Simulation summary

amorphous Si3N4 surface terminated with 4.3 NH2 and 4.3 NH per nm², etch step (*N)2(*NH)Si(NH2) + H2O(g) → (*N)2(*NH)Si(OH) + NH3(g) (H2O replacing NH2), Si site with initial Si-N bond lengths of 1.71, 1.71, 1.81 and 1.85 Å, cleavage of the 1.71 Å bond, 1.16 nm² surface cell
functional: r2SCAN+rVV10
remark: one patch of a glass that a learned potential made; one site of one small amorphous model; the surface is metastable, as it has a lower form
ZPE correction to the reactant adsorption energy: 0.11 eV